At the PBEsol (partly with r2SCAN force constants) + T-matrix and Boltzmann transport level, V_In in GaInO4Zn (space group R3m) (ordered host, defect charge -3, defect density 1E20/cm³, carrier scattering of phonons omitted, direction-averaged) (remark: the same calculation in r2SCAN missed its lab check on dopants that give free carriers; the defect's scattering is probably a little low; the real, disordered material conducts heat much less well; a lower structure may have been missed; this charge state may not be the stable one) shows a lattice thermal conductivity at 200 K of 22.9 W/(m K), a lattice thermal conductivity at 400 K of 11.9 W/(m K) and a lattice thermal conductivity at 600 K of 8.12 W/(m K). According to HSE06-D3(BJ)//r2SCAN+rVV10 with a ωB97M-V cluster correction, the reaction O-SiH2I* + NH2 → O-SiHI* + NH3 (hydrogen abstraction by a radical; following O-H* + SiH2I2 → O-SiH2I* + HI; the grafted Si is bonded to one O of the surface) on α-cristobalite SiO2(101) slab with 4.9 single Si–OH groups per square nanometer of surface (simulation cell of area 1.63 nm²) (remark: not checked against measurements; no other adsorption site was searched) has an adsorption energy before reaction (negative if bound) of -0.58 eV.